Computed values

Crystal  Symmetry  System  Method  Result
Mg₃Y₃RhCuZn  P-62c, hexagonal  +1.12% [1-100]/[11-20] shear strain  optB88-vdW  density of states within about 0.4 eV of the Fermi energy 0.727 states/eV per atom
Ca₂Ag₈BiSb  P-4m2, tetragonal  +6.75% [100]/[001] shear strain  PBEsol  density of states within about 0.4 eV of the Fermi energy 0.335 states/eV per atom; E(ε) − E(0) 10.08 meV atom⁻¹; tangential stress 2.272 GPa
Sr3Sc2O7  I4/mmm  -0.75% biaxial strain in the (001) plane  r2SCAN  density of states within about 0.4 eV of the Fermi energy 0.910 states/eV per atom; E(ε) − E(0) 1.421 meV atom⁻¹; average in-plane normal stress (+ tensile, − compressive) -1.885 GPa
Mg₃CdHfO₆  R3m, rhombohedral  -  PBEsol  density of states within about 0.4 eV of the Fermi energy 0.291 states/eV per atom
HfTi2Zn2Al2  Cm  Cm order with 70% unlike pairs  PBEsol  density of states within about 0.4 eV of the Fermi energy 0.737 states/eV per atom; highest phonon frequency at q = 0 for the cell used in the calculation 309.1 cm^-1; total energy with respect to the Cmmm-ordered phase 0.255 meV atom⁻¹
Ba4Sr6PdPt  Pmmm  -  PBEsol  density of states within about 0.4 eV of the Fermi energy 1.024 states/eV per atom
ordered Sn₁.₅Ge₀.₅Pb₅  R3m, rhombohedral  -  MS2  density of states within about 0.4 eV of the Fermi energy 0.260 states/eV per atom
Ag2Sb2MnSe6  C2/m  -  EV93  density of states within about 0.4 eV of the Fermi energy 0.398 states/eV per atom; spin polarization near the Fermi level 39.38 %; maximum site-projected spin moment 4.003 Bohr magnetons
Ta₃NbW₂C₃  P3m1, trigonal  ordering with P3m1 symmetry, 12% of pairs unlike  LDA  density of states within about 0.4 eV of the Fermi energy 0.358 states/eV per atom
MoVSeTe3  P3m1  -  HSE06  density of states within about 0.4 eV of the Fermi energy 0.288 states/eV per atom; spin polarization near the Fermi level 15.58 %; maximum site-projected spin moment 1.610 Bohr magnetons
VAu2  Cmcm  -  PBEsol  density of states within about 0.4 eV of the Fermi energy 0.947 states/eV per atom; maximum site-projected spin moment 1.797 Bohr magnetons
Y3ScGa2Se6  Cm  -  HISS  density of states within about 0.4 eV of the Fermi energy 0.387 states/eV per atom
Nb15In  Pm-3m  +4.5% shear strain between [001] and [110]  PBEsol  density of states within about 0.4 eV of the Fermi energy 1.080 states/eV per atom; E(ε) − E(0) 3.173 meV atom⁻¹; tangential stress 1.322 GPa
VSeS  Pm, monoclinic  magnetic moments reversed on every other (001) plane  rev-vdW-DF2  density of states within about 0.4 eV of the Fermi energy 0.617 states/eV per atom; spin polarization near the Fermi level -8.47 %; maximum site-projected spin moment 0.631 Bohr magnetons; total energy referenced to the ferromagnetically initialised calculation 0.01 meV per V atom
SnSi7C3Ge5  R3m  +2.25% shear strain between [1-100] and [11-20]  OFR2  density of states within about 0.4 eV of the Fermi energy 0.105 states/eV per atom
C₂₆H₁₂Br₄GaS₁₄  P2₁/m, monoclinic  ε_biax = -1.6% in the (001) plane  rVV10  density of states within about 0.4 eV of the Fermi energy 0.053 states/eV per atom; E(ε) − E(0) 0.544 meV atom⁻¹; average in-plane normal stress (+ tensile, − compressive) -0.386 GPa